Within DD-RSH-CAM, Ba on Al's site in Ga7AlAs8 (F-43m) (an ordered alloy) is found to have a Ba–As nearest-neighbour bond length for charge +1 of 2.89 Å, an off-centre displacement of the Ba atom at charge +1 of 1.17 Å, a Ba–As nearest-neighbour bond length for charge 0 of 2.93 Å, an off-centre displacement of the Ba atom at charge 0 of 1.01 Å, a Ba–As nearest-neighbour bond length for charge -1 of 2.93 Å and an off-centre displacement of the Ba atom at charge -1 of 1.00 Å.